| crystal | system | functional | remark | result |
|---|---|---|---|---|
| gallium–tungsten neutral-atom pair in isolation | zero of energy at infinitely separated atoms, lowest electronic state obtained | scalar-relativistic ωB97M-V | not checked against measurements | energy relative to the separated atoms at R = 0.35 Å 7993.5 eV; energy relative to the separated atoms at R = 0.4 Å 5402.4 eV; energy relative to the separated atoms at R = 0.45 Å 3785.8 eV; energy relative to the separated atoms at R = 0.5 Å 2721.1 eV; energy relative to the separated atoms at R = 0.6 Å 1445.2 eV; energy relative to the separated atoms at R = 0.7 Å 787.2 eV |
| argon–yttrium neutral-atom pair in isolation | zero of energy at infinitely separated atoms, lowest electronic state obtained | scalar-relativistic Hartree-Fock | not checked against measurements | energy relative to the separated atoms at R = 2 Å 4.773 eV; energy relative to the separated atoms at R = 2.2 Å 2.496 eV; energy relative to the separated atoms at R = 2.4 Å 1.398 eV; energy relative to the separated atoms at R = 2.6 Å 0.870 eV; energy relative to the separated atoms at R = 2.8 Å 0.595 eV; energy relative to the separated atoms at R = 3 Å 0.425 eV |